Computed values

With HSE12, we obtain for CdSe (Fm-3m) (+2% biaxial strain in the (001) plane) an E_strain of 6.786 meV per atom and an average in-plane stress (tensile positive) of 2.251 GPa.

With GGA-PBEsol, we obtain for cesium lead tribromide (Cmcm, orthorhombic) (ε_biax = +1.2% in the (010) plane) an E_strain of 0.668 meV per atom and an average in-plane stress (tensile positive) of 0.243 GPa.